formula  case  functional  remark  vertical transition level for charge -2 to -3 above the VBM of 4H-SiC [eV]  reorganisation energy released in charge state -3 after vertical charge transition from -2 [eV]  vertical transition level for charge -3 to -2 above the VBM of 4H-SiC [eV]  reorganisation energy released in charge state -2 after vertical charge transition from -3 [eV]  ΔQ (-2/-3) [amu^½ Å]
Si vacancy near the 4H-SiC/nitrided SiO<sub>2</sub> interface, polar faces  3.2 Å into the 4H-SiC from interface 1, the Si face, (0001), of 4H-SiC against nitrided SiO2, at a site bonded to 4 C  HSE06 hybrid DFT  one site in one model; this method missed its lab check  3.13  0.36  2.43  0.34  0.8